crystal; symmetry; case; functional; result; lab value
ThNi2B2C; No. 139; -; r2SCAN; total DOS at the Fermi energy calculated with SOC 0.53 per eV per atom; -
hexagonal WC(10-10); No. 187; outermost layer C, subsurface W; r2SCAN; WF 5.40 eV; WC (P-6m2): work function = 3.6 eV (Richardson value, A = 2.7 A/cm2K2, thermionic emission)